Q: What does BEEF-vdW on rescaled rev-vdW-DF2 geometries give for O migration toward the Al/Ru-terminated (110) face of RuAl from just beneath it (8 O adatoms per cell (10.5 per nm²), the least tightly bound one going from its lowest-energy absorbed state 2.15–4.3 Å deep to the lowest-energy one up to 2.15 Å deep, the rest staying on the surface) (remark: not checked against measurements)?
A: The overall barrier (without zero-point energy) is 0.91 eV.

Task: estimate the HSE06 on r2SCAN geometries result for N on O's site at the threading edge (a-type) dislocation in ZnO (P63mc) (Burgers vector 1/3⟨11-20⟩, line along [0001], glide plane (1-100), core structure: 8 ring, one defect per 10.4 Å of line) (remark: the same calculation in r2SCAN missed its lab check in Si).
Answer: binding energy to the dislocation (positive if they attract, Fermi level 0.21 eV above the valence band) 1.69 eV and binding energy to the dislocation (positive if they attract, Fermi level 2.45 eV above the valence band) 0.77 eV

Q: What does rev-vdW-DF2 give for an ordered monolayer of the thiol C12H26S (R-SH → RS* + H*, R = dodecyl, H* on a surface anion) on bare hexagonal La2O3(0001) (packing density 4.99 molecules/nm², 2 per supercell) (remark: this kind of calculation missed its lab check; such tilts were far too large; includes a rearrangement of the surface)?
A: The mean tilt of the tails from the surface normal is 20 degrees.

Q: What does HSE06 hybrid DFT give for tantalum in an interstitial position (Ta_i) in α-Al2O3 (overall spin moment 2 μB when the defect charge is -1, 1 μB when it is -2, metastable arrangement when it is -1) (remark: one charge is never the lowest (negative U); such barriers missed their lab check, and real ones can be far lower)?
A: The classical capture barrier from the configuration-coordinate curves (electron capture at charge -1) is 0.20 eV and the Marcus capture barrier (electron capture at charge -1) is 0.18 eV.

Q: What does TASK give for In substituting for Hf near the a-HfO2/a-InGaZnO4 interface (a-HfO2 side, 1.5 Å from interface 1, site with 6 O nearest neighbors) (remark: one site in one model; includes a wider rearrangement of the stack; involves a charge at which the stack's own anions bond to each other; not converged with the cell's size; the same calculation in HSE06 missed its lab check)?
A: The transition level above valence band of amorphous InGaZnO4 (+1/-1) is 0.52 eV.

Task: estimate the r2SCAN molecular dynamics result for one impact of a neutral 50 eV Ar atom on α-quartz SiO2(0001) bearing 9.7 nm⁻² geminal silanols, OH-to-F exchanged at 6.3 nm⁻² (θ = 0°, impact parameters 0.42 Å to the topmost F and 1.70 Å to H 0.1 Å below the top, T = 0 K, depth z positive into the slab from the highest host atom, z < 0 above it) (remark: the total energy wasn't well conserved; one trajectory, not a mean).
Answer: gain in potential energy (at 29.4 fs) 9.75 eV, gain in potential energy (at 39.9 fs) 16.98 eV, gain in potential energy (at 95.5 fs) 30.83 eV, gain in potential energy (at 131.1 fs) 31.23 eV, gain in potential energy (at 157.7 fs) 25.57 eV and gain in potential energy (at 210.6 fs) 21.97 eV

Q: What does HSE06 hybrid DFT give for a titanium–zinc defect pair (TiGa–ZnGa) in beta-Ga2O3 (C2/m) (charge +1, spin 1/2, on the Ga site with 4 O at a mean 1.84 Å and the Ga site with 6 O at a mean 2.00 Å, about C1 symmetry, nucleus: Ga with 4 O at 1.82 to 1.87 Å, 3.24 Å from the atom with the most spin) (remark: the sign means little, as η is near 1)?
A: The quadrupole coupling eQVzz/h of ⁶⁹Ga is 18.6 MHz and the field-gradient asymmetry η is 0.94.

Task: estimate the HSE06 on r2SCAN geometries (VASP) result for interstitial Cu at the triple Shockley stacking fault (5,3) on (0001) in SiC (P63mc) (4H polytype, Zhdanov numbers counted towards the Si face, charge +1) (remark: not checked against measurements; uncertain by about 0.01 eV from the potential step across the fault).
Answer: segregation energy (on the lowest site near the fault's middle, negative if bound, from the side of the polar fault on which the guest's energy is lower) 0.049 eV

Q: What does r2SCAN+rVV10//rev-vdW-DF2 give for the reaction CH3NH2* → CH2NH2* + H* on Al/Cu-terminated θ-CuAl2(101) (remark: the same calculation in rev-vdW-DF2 missed its lab check)?
A: The activation barrier from the adsorbed reactant is 1.58 eV and the energy of the transition state relative to the gas-phase reactant is 0.35 eV.

Q: What does HSE06 ΔSCF on r2SCAN+rVV10 geometries give for a C atom (in C8H25N4Ti; bonded to 3 H and N; one of 8 alike) of reacted Ti(NMe2)4 (turned into C8H25N4Ti (with H from the slab, on O)) on OH-terminated anatase TiO2(001) (4.7 terminal OH nm⁻²) (adsorbate coverage of 0.78 per nm²) (remark: not checked against measurements; the real surface's full reconstruction is left out; other products may be lower)?
A: The core-level C 1s binding-energy shift (relative to C bonded to 3 H and N in gaseous Ti(NMe2)4, a mean over 8 such atoms) is 0.46 eV.

Task: estimate the r2SCAN+rVV10 result for an antiparallel bilayer of CdI2-type ZnBr2 on ZrS2 in AbC AcB stacking (sites lettered from the bottom, anions in capitals, strained to a common lattice) (remark: not checked against measurements).
Answer: interlayer spacing between the facing atomic planes 3.149 Å, electrostatic potential step (vacuum above minus below) 96.4 mV, interlayer shear mode of rigid layers 16.5 cm-1, interlayer breathing mode of rigid layers 33.9 cm-1 and electron transfer from the lower layer to the upper -2.59 ×10¹² cm⁻²

Task: estimate the r2SCAN meta-GGA result for an O atom (bonded to 1 In and 3 Zn; to 4 Zn without the defect; 2.79 Å from the defect) at interstitial H (charge -1; as H on metal; nearest metals Zn at 1.7 Å, Zn at 1.7 Å, Zn at 2.5 Å, Zn at 2.7 Å and In at 3.0 Å) in amorphous In-Ga-Zn oxide (In:Ga:Zn = 2:1:3) (remark: such values missed their lab check; a learned potential made the glass; usually not the lowest form at this charge; includes a lasting rearrangement of the glass).
Answer: quadrupole coupling C_Q of ¹⁷O 2.64 MHz and field-gradient asymmetry η 0.76

Q: What does r2SCAN with semicore states give for an O atom (bonded to 2 Ga and 2 Zn at 1.90 to 2.27 Å) in amorphous Ga-Zn oxide (Ga:Zn = 1:1) (defect-free, quenched sample 7) (remark: such values missed their lab check; a learned potential made the glass)?
A: The quadrupole coupling C_Q of ¹⁷O is -3.35 MHz.

Task: estimate the ωB97M-V/SMD//B3LYP-D4 result for Si–N bond cleavage in the silicon nitride cluster model Si(NH2)(OH)2-NH2 by HF with H3PO4 in aqueous solution (associative reaction path, 1 M etchant as a preformed complex, 3 added explicit waters) (remark: this method missed its lab check; ωB97M-V's Si-N barriers are far below those from measured etch rates).
Answer: Gibbs energy barrier at 25 °C (largest rise from the reactants or any minimum reached first) 62.8 kJ/mol and log10 of the Eyring rate per bond in s⁻¹ (25 °C, 1 mol/L of preassociated etchant) 1.8

Q: What does r2SCAN with HSE06 band edges give for Au on Ti's site in Pb2ZrTiO6 (R3m) (remark: spin-orbit coupling matters here, and is left out; less sure for a partly filled d or f shell; the host's gap is unsure)?
A: The transition level above valence band (-1/-3) is 1.58 eV and the transition level below conduction band (-1/-3) is 2.30 eV.

Task: estimate the LAK on r2SCAN geometries result for 4H-SiC (P63mc) with a substitutional Zn concentration of 1.3×10²¹/cm³ (2.78% of C lattice sites) (dopants: neutral and periodic, site: hexagonal, neighbors: 4 Si, lattice: undoped r2SCAN, site symmetry: 3m, SOC: off) (remark: not checked against measurements; another form is close in energy, and other methods may prefer it; one dopant per cell can't show mixed charge states).
Answer: number of free carriers per dopant in the host's bands 0.00

Q: What does rev-vdW-DF2 give for TiBr on the Al(CH3)-modified Al3Ti(110) slab (aluminum termination, initial Al(CH3) surface density 5.7 per nm²) (surface cell area 1.4 nm²) (remark: this method missed its lab check on clean surfaces; the layer rearranges into a lower form than its reference; the program warned about an electronic state; the search may have missed a lower arrangement of the layer)?
A: The change in adsorption energy from the clean surface (positive if weaker) is -0.70 eV.

Task: estimate the DD-PBE0 on HSE06 geometries result for a carbon–magnesium defect pair (CB–MgB) in h-BN (at the measured lattice, charge +1, spin 1/2, about C1 symmetry, nucleus: N with 3 B at 1.45 to 1.46 Å, 2.41 Å from the atom with the most spin).
Answer: isotropic ¹⁴N hyperfine coupling a 7.51 MHz, axial ¹⁴N hyperfine coupling b (A∥ = a + 2b) 2.36 MHz and net spin on the atom (in its Voronoi cell) 0.037 electrons

Q: What does r2SCAN meta-GGA give for a boron substitutional on beryllium (BBe) in alpha-BeO (charge state -3) (remark: such values missed their lab check, which had only other elements; functionals differ on Be's initial-state shifts)?
A: The initial-state Be 1s binding-energy shift from the perfect crystal (one atom 1.9 Å from the defect's centre) is -2.11 eV, the initial-state Be 1s binding-energy shift from the perfect crystal (one atom 2.2 Å from the defect's centre) is -1.88 eV, the initial-state Be 1s binding-energy shift from the perfect crystal (one atom 2.3 Å from the defect's centre) is -2.47 eV, the initial-state Be 1s binding-energy shift from the perfect crystal (one atom 2.4 Å from the defect's centre) is -1.64 eV, the initial-state Be 1s binding-energy shift from the perfect crystal (one atom 2.5 Å from the defect's centre, the lower in value of 2 sorts there) is -2.23 eV and the initial-state Be 1s binding-energy shift from the perfect crystal (one atom 2.5 Å from the defect's centre, the higher in value of 2 sorts there) is -1.57 eV.

Q: What does DFT-LDA give for polar orthorhombic (Pca21) HfO2 with Al on 6.25% of the cation sites and Mo on 3.12% of the cation sites (stress-free, one quasi-random Hf29Al2MoO64 cell, uniform polarization reversal with the polar and spacer layers swapping roles) (remark: the same calculation in r2SCAN+rVV10 missed its lab check; real films switch at far lower fields)?
A: The intrinsic coercive field from the path's steepest slope (forward) is 15.1 MV/cm and the intrinsic coercive field from the path's steepest slope (backward) is 13.6 MV/cm.

Q: What does TASK give for Ga vacancy near the pseudomorphic Al0.5Ga0.5N/GaN(0001) interface (GaN side of interface 2, the N-face (000-1) of GaN facing Al0.5Ga0.5N, 4.2 Å in, 4 N neighbours) (remark: one site in one model; shallow levels aren't counted; the defect moves or rebonds away from this site)?
A: The stable charge with the Fermi level at the VBM of GaN is 3 e and the stable charge with the Fermi level at the CBM of GaN is -3 e.

Task: estimate the r2SCAN meta-GGA result for the substitutional-interstitial W-O pair (W on the Mo site) in Mo (Im-3m) (supercell, N_sites = 108).
Answer: W-O distance (in the most stable configuration found) 4.85 Å

Q: What does PBE0-D3(BJ)/SMD//B3LYP-D4 give for Si-O bond scission in SiF3-OSn(OH)3 (Sn silicate cluster model) by aqueous F⁻ (extra explicit waters: 3, etchant: 1 M, mechanism: associative) (remark: this method missed its lab check; includes the metal's uptake of water; the metal may hold too few waters; forms with a further bridge, which can be much lower, were left out)?
A: The Gibbs energy of the third intermediate relative to the separated reactants (adduct, 25 °C) is -54.5 kJ/mol, the Gibbs energy of the fourth intermediate relative to the separated reactants (adduct, 25 °C) is -52.5 kJ/mol, the Gibbs energy of the fifth transition state relative to the separated reactants (Si-O breaks, 25 °C) is -24.0 kJ/mol and the Gibbs energy of the product complex relative to the separated reactants (25 °C) is -39.7 kJ/mol.

Task: estimate the r2SCAN meta-GGA result for a hydrogen–hydrogen defect pair (H_i–H_i) in ZnTe (charge 0, nearly D2d symmetry, local vibrational mode: the 3rd highest of 4, mainly a rattling of the whole H2 molecule).
Answer: share of the mode's kinetic energy (on one of the defect's two H) 0.50, share of the mode's kinetic energy (on the other of the defect's two H) 0.49 and angle of the motion from a ⟨100⟩ direction (for one of the defect's two H) 5 degrees